Calculated properties

reaction SiH4* + F* → SiH3* + HF* on the Mo(111) surface / harmonic transition-state theory on optB88-vdW//rev-vdW-DF2 (remark: the same calculation in rev-vdW-DF2 missed its lab check on barriers; the barrier may be far too high, as the path may not begin at the reactant's lowest pose; probably too high; only an estimate, as no saddle converged) / log10 of the forward rate constant in s⁻¹ (200 °C, per site at unit coverages) 6.7 / log10 of the forward rate constant in s⁻¹ (300 °C, per site at unit coverages) 7.7 / log10 of the forward rate constant in s⁻¹ (400 °C, per site at unit coverages) 8.5 / log10 of the backward rate constant in s⁻¹ (300 °C, per site at unit coverages) 8.7
bond scission of adsorbed CHC that gives C2* and H* on ruthenium (10-11) / harmonic transition-state theory on rev-vdW-DF2 (remark: this method missed its lab check on barriers) / log10 of the forward rate constant in s⁻¹ (200 °C) -0.4 / log10 of the forward rate constant in s⁻¹ (300 °C) 2.0 / log10 of the forward rate constant in s⁻¹ (400 °C) 3.7 / log10 of the backward rate constant in s⁻¹ (300 °C, per site at unit coverages) 4.6